crystal  symmetry  system  functional  computed smallest direct gap [eV]  experiment
SiSe2  P21/c  -  PBE0-1/3  4.536  -
C2F6Hg2O6S2  P-1, #2  -  HSE06+D3(BJ)  5.066  -
Sr4Sn3O10  I4/mmm  -  HSE06  4.035  -
gurimite (Ba3O8V2)  -  -2% biaxial strain in the (0001) plane  evGW@r²SCAN  7.411  unstrained Ba3O8V2 (rhombohedral, R-3m): optical gap 4.0 eV (fundamental absorption boundary, optical absorption)